First-principles data

| compound | space group | system | functional | remark | result | experimental value |
|---|---|---|---|---|---|---|
| Ba3P2O8 | R-3m | Sc-on-Ba substitution (6-fold site), 16.7% Sc doping | DFT-HSE06 | doubtful: the cells may differ in a second way, such as a distortion that only some of them made, so their differences needn't come from the stated change | computed widest gap near the Fermi level 4.662 eV; computed gap between filled and empty levels 2.291 eV; largest spin moment on one atom 0.692 μB | - |
| AgF | P63/mmc | neutral F interstitial, 36-atom cell | DFT-HSE06 | doubtful: the run may have ended in a false, metastable or unconverged electronic or spin state | computed widest gap near the Fermi level 1.494 eV | undoped AgF (rocksalt, Fm-3m): band gap 2.8 eV (indirect) |